Cl at the Σ5 (210)[001] symmetric tilt grain boundary of Cu (fcc), replacing Cu, 7.0 solute atoms per nm² by r²SCAN (remark: the solute changed the boundary's structure; the solute may have parted the grains) → nearest-neighbor Cl-Cu distance (shortest) 2.26 angstrom, Q_Bader of solute Cl -0.60 e, change in grain boundary normal expansion with respect to the clean boundary 1.73 angstrom